DFT results

magnesium sesquicarbide (C2/m), interstitial boron (Bᵢ) | r2SCAN (remark: with one C atom pushed out of its site) | volume occupied by a single inserted B atom: 14.6 Å³
ZrHf₂N₂ (R-3m), interstitial boron (Bᵢ) | r2SCAN | volume occupied by a single inserted B atom: 5.1 Å³ | Δμ_tot of the cell upon incorporation of a single B atom: 0.00 μB
ZrSiO4 (I41/amd), interstitial B | r2SCAN | volume occupied by a single inserted B atom: 10.9 Å³ | Δμ_tot of the cell upon incorporation of a single B atom: 1 μB
alpha-Si3N4 (P31c), interstitial B | r2SCAN | volume occupied by a single inserted B atom: 11.5 Å³ | Δμ_tot of the cell upon incorporation of a single B atom: 1 μB
InHf₂N (P6₃/mmc), interstitial boron (Bᵢ) | r2SCAN | volume occupied by a single inserted B atom: 6.3 Å³ | Δμ_tot of the cell upon incorporation of a single B atom: 0.00 μB
In7AlP8 (F-43m), interstitial B | r2SCAN+rVV10 | volume occupied by a single inserted B atom: 26.4 Å³ | Δμ_tot of the cell upon incorporation of a single B atom: 0.83 μB
perovskite gadolinium orthogallate, interstitial boron (Bᵢ) | r2SCAN | volume occupied by a single inserted B atom: 22.1 Å³ | Δμ_tot of the cell upon incorporation of a single B atom: 0.02 μB
CuGeAsTe (R3m), interstitial boron (Bᵢ) | r2SCAN+rVV10 | volume occupied by a single inserted B atom: 0.4 Å³ | Δμ_tot of the cell upon incorporation of a single B atom: 0.00 μB
AlIn₂N₃ (Cmc2₁), interstitial boron (Bᵢ) | r2SCAN | volume occupied by a single inserted B atom: 17.8 Å³ | Δμ_tot of the cell upon incorporation of a single B atom: 0.00 μB
Zr₂MgN (R-3m), interstitial boron (Bᵢ) | r2SCAN (remark: with one N atom pushed out of its site) | volume occupied by a single inserted B atom: 2.9 Å³